{"compound": "amorphous Ga-Zn oxide (Ga:Zn = 1:5)", "system": "Zn atom (bonded to 4 O at 1.88 to 2.10 Å) (the lower in coupling of 2 such), defect-free, quenched sample 5", "method": "r2SCAN with semicore states", "remark": "such values missed their lab check; a learned potential made the glass", "zinc-67 quadrupolar coupling C_Q [MHz]": -33.6}